DFT results

MgCdO2 (space group R3m) by DFT-PBEsol => bulk modulus 108 GPa